When R3m InSe(0001) on Fd-3m C(110) is calculated with r²SCAN+rVV10 with HSE06 band edges, the valence offset (film less substrate) is 1.00 eV and the conduction offset (film less substrate) is -3.18 eV.
When a cuprite Cu₂O(110)/stannite Cu₂CdGeTe₄(110) stack is calculated with r²SCAN+rVV10 with HSE06 band edges (remark: this method missed its lab check), the valence offset (film less substrate) is -0.54 eV.
When a chalcopyrite CaGeN₂(001)/tetragonal InGaP₂(001) [zincblende (100)] stack is calculated with r²SCAN+rVV10 with HSE06 band edges (remark: this method missed its lab check), the valence offset (film less substrate) is -1.18 eV and the conduction offset (film less substrate) is 1.05 eV.
When a tetragonal InGaP₂(001) [zincblende (100)]/cubic GaP(100) stack, lattice match 2 is calculated with r²SCAN+rVV10 with dielectric-dependent hybrid r²SCAN band edges (remark: not checked against measurements), the valence offset (film less substrate) is 0.13 eV.
We ran r²SCAN+rVV10 with HSE06 band edges on an orthorhombic KAuO₂(010)/orthorhombic FeSe₂(101) stack and found that its valence offset (film less substrate) is 0.20 eV and its conduction offset (film less substrate) is 1.53 eV.
When I-42d CdSnP2(101) on I-42d AgGaSe2(101) is calculated with r²SCAN+rVV10 (remark: this method missed its lab check), the valence offset (film less substrate) is 0.07 eV and the conduction offset (film less substrate) is 0.08 eV.
When an orthorhombic PdF₄(100)/trigonal SiO₂(10-10) stack is calculated with r²SCAN+rVV10 with HSE06 band edges, the valence offset (film less substrate) is 0.47 eV and the conduction offset (film less substrate) is -4.45 eV.
When a tetragonal CdZnTe₂(100) [zincblende (110)]/cubic C(110) stack is calculated with r²SCAN+rVV10 with HSE06 band edges (remark: this method missed its lab check), the valence offset (film less substrate) is 0.15 eV.
We ran r²SCAN+rVV10 with HSE06 band edges on Fdd2 Ag2O3(110) on Fm-3m PbS(111) (remark: this method missed its lab check) and found that its valence offset (film less substrate) is -1.56 eV and its conduction offset (film less substrate) is -0.19 eV.
We ran r²SCAN+rVV10 with HSE06 band edges on a trigonal GeO₂(10-10)/cubic GaP(110) stack and found that its valence offset (film less substrate) is -3.10 eV and its conduction offset (film less substrate) is 0.13 eV.
When a cubic CdS(110)/cubic CdSe(110) stack is calculated with r²SCAN+rVV10 with HSE06 band edges (remark: this method missed its lab check), the valence offset (film less substrate) is -0.53 eV and the conduction offset (film less substrate) is 0.19 eV.
When a tetragonal CuGaS₂(101)/tetragonal ZnGeP₂(101) stack, lattice match 2 is calculated with r²SCAN+rVV10 with dielectric-dependent hybrid r²SCAN band edges (remark: this method missed its lab check), the valence offset (film less substrate) is -0.49 eV and the conduction offset (film less substrate) is -0.08 eV.
When a cubic SrTiO₃(100)/cubic InP(100) stack is calculated with r²SCAN+rVV10 with HSE06 band edges, the valence offset (film less substrate) is -0.93 eV and the conduction offset (film less substrate) is 1.02 eV.
We ran r²SCAN+rVV10 with HSE06 band edges on an emplectite BiCuS₂(001)/rhombohedral Sr₂NI(10-14) stack (remark: this method missed its lab check) and found that its valence offset (film less substrate) is 0.00 eV.
When R-3m Bi2Te3(0001) on Pna21 ZnGeN2(010) is calculated with r²SCAN+rVV10 with HSE06 band edges, the valence offset (film less substrate) is 0.91 eV and the conduction offset (film less substrate) is -2.27 eV.
We ran r²SCAN+rVV10 with HSE06 band edges on C2/m Al2O3(100) on P4/nmm Bi2OS2(001) and found that its valence offset (film less substrate) is -2.45 eV and its conduction offset (film less substrate) is 3.53 eV.